ωB97M-V/SMD//B3LYP-D4 run on first intermediate species in the mechanism by which NH2O⁻ splits the Ge–Si linkage of GeH(OH)2–SiH3 (a molecular cluster model of SiGe) in water, 3 further explicit waters, etchant at 1 mol/L, associative path; at this point: adduct finished: WBI(Ge–Si_leaving) = 0.92, IAO charge on the central Ge atom = 1.01 e, charge of the departing Si atom in the intrinsic atomic orbital basis = 0.36 e
ωB97M-V/SMD//B3LYP-D4 run on first intermediate in the aqueous cleavage of the Ge-Si bond of GeH(OH)2-SiH3 (a cluster model of SiGe) by F⁻ with NH4⁺, 3 further explicit waters, etchant at 1 mol/L, its parts already together, associative path; at this point: adduct finished: WBI(Ge–Si_leaving) = 0.94, IAO charge on the central Ge atom = 1.03 e, charge of the departing Si atom in the intrinsic atomic orbital basis = 0.40 e, Wiberg bond order (WBO) of the new germanium–fluorine bond = 0.28